Computed values

Compound & Symmetry & System & Theory & Remark & Result \\
\hline
Ga4AlAs5 & Imm2 & - & MACE-MPA-0 (machine-learned potential) & - & formation energy -0.4 eV per atom \\
hexagonal Pt2Si3 & P63/mmc, no. 194 & - & PBEsol & - & density of states within about 0.2 eV of the Fermi level 0.290 states/eV per atom \\
monoclinic Ga2In3N2Sb3 & C2, no. 5 & - & N12 & - & computed band gap 0.0 eV \\
cubic V4WZr & F-43m, no. 216 & neutral Vac_Zr defect, 24 atoms per supercell & PBEsol & - & density of states within about 0.4 eV of the Fermi level 1.328 states/eV per atom \\
tetragonal PtRh4 & I4/m, no. 87 & (101) facet, slab thickness = 9.7 Å & r²SCAN+SOC & - & density of states within about 0.2 eV of the Fermi level 1.492 states/eV per atom \\
tetragonal Ag3AlCo2Cu2 & P4mm, no. 99 & - & r²SCAN & doubtful & spin polarisation near the Fermi level -11.45 % \\
Ti3V2C5 & C2/m & (010) surface, 8.4 Å film & PBEsol & - & surface energy 1.6 J/m² \\
B1 scandium monosulfide & - & Ta_Sc defect, on 1 of 16 sublattice sites & r²SCAN & - & density of states within about 0.4 eV of the Fermi level 0.556 states/eV per atom \\
MgZn3Ga2 & Immm & In substituting for Mg, 1 in 6 & PBEsol & - & substitution energy 0.9 eV \\
monoclinic Co4Fe2PdPt5 & Cm, no. 8 & - & EAM (force field) & - & shear modulus (Hill average) 62.07 GPa; Young's modulus (Hill average) 169.5 GPa; highest zone-centre vibration of the computed cell 276.2 cm⁻¹; Poisson's ratio (Hill average) 0.365; longitudinal speed of sound in a polycrystal 4.389 km/s; transverse speed of sound in a polycrystal 2.021 km/s \\
hcp Ag & P63/mmc & Li substituting for Ag, 6.25% Li & optPBE-vdW & - & density of states within about 0.4 eV of the Fermi level 0.287 states/eV per atom \\
SnGe7Se7Te & Pmm2 & neutral Se vacancy (site 1 of 5), 32-atom cell, from the pure elements & r²SCAN+SOC & doubtful: it includes the strain energy of another functional's geometry & formation energy 2.9 eV \\
tetragonal CeMnSi & P4/nmm, no. 129 & Ge_Si defect, on 1 of 8 sublattice sites & r²SCAN & - & lattice constant a 4.161 Å; lattice constant c 6.433 Å; mean distance from the doped site to its 4 nearest neighbours 2.442 Å; change in volume per atom 0.488 % \\
SnSiO3 & R-3 & neutral O interstitial, 30-atom cell, from the pure elements & PBEsol & - & formation energy -0.9 eV \\
tetragonal GeV7 & I4/mmm, no. 139 & (100) facet, slab thickness = 8.4 Å & HSE06 & doubtful: it includes the strain energy of another functional's geometry & surface energy 2.6 J/m² \\
tetragonal ordered In0.2Ga0.4Al0.4N & I4mm, no. 107 & (110) facet, slab thickness = 4.3 Å & HSE12 & - & computed smallest direct gap 2.508 eV \\
TiRh4Al5 & P4/mmm & - & PET-OMAD-S (machine-learned potential) & - & shear modulus (Hill average) 90.98 GPa; Young's modulus (Hill average) 230.4 GPa; elastic constant C11 283.2 GPa; elastic constant C12 103.0 GPa; elastic constant C13 120.1 GPa; elastic constant C33 228.4 GPa \\
tetragonal GaNbZn & P4/nmm, no. 129 & (001) facet, slab thickness = 13.6 Å & r²SCAN+SOC & - & surface energy 2.1 J/m² \\
hexagonal AsCrHf & P-62m, no. 189 & - & PBEsol+DMFT & - & largest lasting moment of a d shell in the paramagnet 0.484 μB; largest instantaneous moment of a d shell 2.006 μB; mass enhancement of the quasiparticles 1.421 \\
PdNi5 & P-62m & (10-10) surface, 11.3 Å film & SevenNet-0 (machine-learned potential) & - & surface energy 2.0 J/m² \\
tetragonal LaPdSi & I41md, no. 109 & Gd_La defect, doped with 25% gadolinium & r²SCAN & - & density of states within about 0.4 eV of the Fermi level 0.589 states/eV per atom; spin polarisation near the Fermi level 2.65 %; net spin moment of the cell 7.226 μB; largest spin moment on one atom 7.145 μB \\
rhombohedral Co3Ge2 & R-3m, no. 166 & (10-11) facet, slab thickness = 8.3 Å & PBEsol & - & computed band gap 0.0 eV \\
Sn2GeSi4C3 & Cm & - & PET-MAD-S 1.6 (machine-learned potential) & - & volume 15 Å³ per atom \\
monoclinic NO3Sc3 & P21/m, no. 11 & - & HLE16 & - & computed band gap 1.5 eV \\
tetragonal CaFeNiSi2 & I-4m2, no. 119 & (100) facet, slab thickness = 9.7 Å & HSE06 & - & computed band gap 0.0 eV \\
Rb2FeI4 & P21 & - & PBEsol0 & - & computed gap between filled and empty levels 3.974 eV; largest spin moment on one atom 3.562 μB \\
Pb5Se2Te3 & I4/mmm & (100) surface, 4.5 Å film & r²SCAN & - & ionization potential 4.9 eV \\
hexagonal Ca2CuP2Pd & P-6m2, no. 187 & Pt_Pd defect, on 1 of 4 sublattice sites & optB86b-vdW & doubtful: it includes the strain energy of another functional's geometry & substitution energy -0.3 eV \\
trigonal Pt2Se6Sn & P-31m, no. 162 & isolated sheet, 1L & r²SCAN+D3(BJ) & - & ionization potential 6.1 eV \\
monoclinic ordered MgSiP0.5As1.5 & C2, no. 5 & Na_Mg defect, on 1 of 8 sublattice sites & AM05 & - & net spin moment of the cell 0.998 μB; largest spin moment on one atom 0.197 μB \\
monoclinic O4PtTc & P21/c, no. 14 & - & SevenNet-0 (machine-learned potential) & - & formation energy -1.0 eV per atom \\
tetragonal PPd5Zn & P4/mmm, no. 123 & neutral P_Zn defect, 28-atom supercell, elemental reference states & r²SCAN & - & formation energy 0.4 eV \\